[r2SCAN+rVV10 with HSE06 band edges] Ba2SeS (space group #166): p-type doping limit above the VBM = -0.26 eV, n-type Fermi-level limit below the conduction band edge = -1.61 eV
[DFT (r2SCAN)] Ag2TeO4 (space group #15), (10-2) surface, O-terminated, with O, O and 2 O beneath: perpendicular relaxation of the outermost oxygen atoms away from the slab's central plane = 0.03 angstrom
[hybrid DFT (HSE06)] HfZrO4 (space group #7), Ta_{Hf}, an ordered alloy (remark: some electrons of Ta_Hf(-3) may be the host's own): spin magnetic moment in the -3 charge state = 0 Bohr magnetons
[r2SCAN with HSE06 band edges] monoclinic Ga2O3, Co_{i} (remark: further charges may be stable): (+1/0) charge transition level above the VBM = 4.03 eV, (+1/0) charge transition level below the CBM = 0.15 eV
[hybrid DFT (HSE06)] ilmenite-type LiNbO3, H_{i} (remark: further charges may be stable): (+1/-1) charge transition level above the VBM = 4.21 eV, (+1/-1) charge transition level below the CBM = 1.28 eV
[hybrid DFT (HSE06)] AgCuGa2Se4 (space group #82), (101) surface, Cu-terminated, with Se beneath, from the bulk band edges: CBM depth below vacuum = 4.41 eV
[DFT (r2SCAN)] Gd2Cu2In (space group #127), (201) surface, Cu-terminated, with Gd beneath: perpendicular relaxation of the outermost copper atoms away from the slab's central plane = -0.28 angstrom
[DFT (r2SCAN)] Ag2GaAlS4 (space group #82): minimum Al–S interatomic distance = 2.26 angstrom, minimum Ga–S interatomic distance = 2.28 angstrom, minimum Ag–S interatomic distance = 2.56 angstrom
[r2SCAN with HSE06 band edges] Zn4P6N12S (space group #217), S_{i}, in equilibrium with the phases into which the crystal would decompose: formation energy at the VBM for charge state +2 = 1.33 eV, formation energy at the VBM for charge state +1 = 1.69 eV, formation energy at the VBM for charge state 0 = 3.10 eV, formation energy at the VBM for charge state -1 = 7.17 eV, formation energy at the VBM for charge state -2 = 12.10 eV
[hybrid DFT (HSE06)] baddeleyite (ZrO2), Ca_{Zr}–Ca_{Zr} (remark: the host may rearrange around Ca_Zr–Ca_Zr(-1)): spin magnetic moment in the -1 charge state = 1 Bohr magnetons
[hybrid DFT (HSE06)] C (space group Fd-3m), Si on C's site next to a vacancy of C: pair binding energy (positive = bound) for Si_{C}× + Va_{C}• → (Si_{C}–Va_{C})• = 4.30 eV, pair binding energy (positive = bound) for Si_{C}× + Va_{C}× → (Si_{C}–Va_{C})× = 4.94 eV, pair binding energy (positive = bound) for Si_{C}× + Va_{C}′ → (Si_{C}–Va_{C})′ = 5.75 eV, pair binding energy (positive = bound) for Si_{C}× + Va_{C}′′ → (Si_{C}–Va_{C})′′ = 8.27 eV
[hybrid DFT (HSE06)] LaP3O9 (space group #20), (110) surface, LaO-terminated, with 2 O beneath, from the bulk band edges: CBM depth below vacuum = 0.21 eV